At the HSE06 on r²SCAN geometries level, an O atom (bonded to 3 In and 1 Zn; 3.98 Å from the defect) at interstitial H (charge +1; as a hydroxyl; nearest metals Zn at 2.5 Å, Ga at 2.6 Å, In at 2.6 Å, Zn at 2.9 Å and In at 3.1 Å) in amorphous InGaZnO4 quenched at 270 K/ps (remark: such values missed their lab check; a learned potential made the glass) shows a ¹⁷O C_Q of 2.82 MHz.